With r2SCAN+SOC, we obtain for Na₂P₂Th in P-3m1, trigonal a volume per atom of 24.6 Å^3/atom.

With HSE06, we obtain for Cs2RbTlPd2S4 in Cm a volume per atom of 28.6 Å^3/atom.